gas-phase dissociative ionization e⁻ + HfCpCl3 → HfCl3⁺ + Cp + 2 e⁻ | r2SCAN-D4//ωB97X-D3(BJ) (remark: not checked against measurements) | thermochemical threshold at 0 K 12.09 eV
the gas-phase dissociative ionization e⁻ + Zn(CH2Ph)Cl → ZnCl⁺ + CH2Ph + 2 e⁻ | B2GP-PLYP-D3(BJ)//ωB97X-D3(BJ) (remark: not checked against measurements; spin-contaminated) | thermochemical threshold at 0 K 11.68 eV
the gas-phase dissociative ionization e⁻ + Si(OH)(OtBu)2 → Si(OH)(OtBu) + OtBu⁺ (rearranged) + 2 e⁻ | PBE0-D3(BJ)//ωB97X-D3(BJ) (remark: not checked against measurements) | thermochemical threshold at 0 K 8.84 eV
gas-phase electron-impact dissociative ionization MoF₆ + e⁻ → F⁺ + MoF₅ + 2e⁻ | PBE0-D3(BJ)//ωB97X-D3(BJ) (remark: not checked against measurements) | thermochemical threshold at 0 K 21.03 eV
gas-phase dissociative ionization e⁻ + Zn(allyl)Cl → ZnCl⁺ + allyl + 2 e⁻ | B2GP-PLYP-D3(BJ)//ωB97X-D3(BJ) (remark: not checked against measurements) | thermochemical threshold at 0 K 11.40 eV
the gas-phase dissociative electron attachment e⁻ + TiCl3(OtBu) → TiCl3⁻ + OtBu | B2GP-PLYP-D3(BJ)//ωB97X-D3(BJ) (remark: not checked against measurements) | thermochemical threshold at 0 K 2.54 eV
the gas-phase dissociative electron attachment e⁻ + CF2ClBr → CFClBr⁻ + F | PBE0-D3(BJ)//ωB97X-D3(BJ) (remark: not checked against measurements) | thermochemical threshold at 0 K 2.69 eV
the gas-phase dissociative ionization e⁻ + WOS2 → WS2⁺ + O + 2 e⁻ | PBE0-D3(BJ)//ωB97X-D3(BJ) (remark: not checked against measurements) | thermochemical threshold at 0 K 14.43 eV
gas-phase dissociative ionization e⁻ + GaMe(NMe2) → GaMe + NMe2⁺ + 2 e⁻ | B2GP-PLYP-D3(BJ)//ωB97X-D3(BJ) (remark: not checked against measurements; a ground state's spin is unsure; the ion is taken intact, though it has a lower isomer) | thermochemical threshold at 0 K 10.44 eV
the gas-phase dissociative electron attachment e⁻ + TaCl3(OMe) → TaCl2(OMe) + Cl⁻ | r2SCAN-D4//ωB97X-D3(BJ) (remark: not checked against measurements) | thermochemical threshold at 0 K 0.84 eV
gas-phase dissociative ionization e⁻ + Si(NHSiMe3) → Si + NHSiMe3⁺ (rearranged) + 2 e⁻ | PBE0-D3(BJ)//ωB97X-D3(BJ) (remark: not checked against measurements) | thermochemical threshold at 0 K 10.18 eV
gas-phase ion-pair formation e⁻ + (CF3CO)2O → CF3C(O)OCO⁻ (as loosely held pieces) + CF3⁺ + e⁻, parent molecule: trifluoroacetic anhydride | ωB97M-V//ωB97X-D3(BJ) (remark: not checked against measurements) | thermochemical threshold at 0 K 8.52 eV
H atom elimination from IrH₂Cl₂ upon gas-phase electron capture to leave the IrHCl₂⁻ anion | ωB97M-V//ωB97X-D3(BJ) (remark: not checked against measurements) | thermochemical threshold at 0 K -0.30 eV
dissociative (e,2e) reaction of gas-phase NbO leading to O⁺ and atomic Nb | r2SCAN-D4//ωB97X-D3(BJ) (remark: not checked against measurements) | thermochemical threshold at 0 K 21.22 eV
gas-phase dissociative electron attachment e⁻ + ZnEt(nPr) → ZnEt + nPr⁻ | PBE0-D3(BJ)//ωB97X-D3(BJ) (remark: not checked against measurements) | thermochemical threshold at 0 K 2.89 eV
gas-phase ion-pair formation e⁻ + AlMe(OH) → Al(OH)⁺ + CH3⁻ + e⁻ | ωB97M-V//ωB97X-D3(BJ) (remark: not checked against measurements) | thermochemical threshold at 0 K 10.28 eV
gas-phase dissociative electron attachment e⁻ + V(vinyl)Cl3 → V(vinyl)Cl2 + Cl⁻ | B2GP-PLYP-D3(BJ)//ωB97X-D3(BJ) (remark: not checked against measurements) | thermochemical threshold at 0 K -0.06 eV
gas-phase dissociative electron attachment e⁻ + Sn(allyl)Me3 → Sn(allyl)Me2⁻ + CH3 | ωB97M-V//ωB97X-D3(BJ) (remark: not checked against measurements) | thermochemical threshold at 0 K 1.19 eV
gas-phase ion-pair formation e⁻ + ZnMe(NEtMe) → Zn(NEtMe)⁺ + CH3⁻ + e⁻ | PBE0-D3(BJ)//ωB97X-D3(BJ) (remark: not checked against measurements) | thermochemical threshold at 0 K 10.28 eV
the gas-phase dissociative electron attachment e⁻ + InH(NMe2) → InH + NMe2⁻ | ωB97M-V//ωB97X-D3(BJ) (remark: not checked against measurements) | thermochemical threshold at 0 K 0.58 eV
gas-phase dissociative ionization e⁻ + SiMe3(NH2) → SiMe3 + NH2⁺ + 2 e⁻ | r2SCAN-D4//ωB97X-D3(BJ) (remark: not checked against measurements) | thermochemical threshold at 0 K 15.42 eV
gas-phase electron-impact dissociative ionization SiH₃(OAc) + e⁻ → OAc⁺ (rearranged) + SiH₃ + 2e⁻ | B2GP-PLYP-D3(BJ)//ωB97X-D3(BJ) (remark: not checked against measurements) | thermochemical threshold at 0 K 12.45 eV
H⁻ production by DEA to gas-phase HfHF₃ with HfF₃ as the neutral fragment | r2SCAN-D4//ωB97X-D3(BJ) (remark: not checked against measurements) | thermochemical threshold at 0 K 2.61 eV
Br⁻ production by DEA to gas-phase TaCl₂Br₂ with TaCl₂Br as the neutral fragment | ωB97M-V//ωB97X-D3(BJ) (remark: not checked against measurements; a ground state's spin is unsure) | thermochemical threshold at 0 K 0.47 eV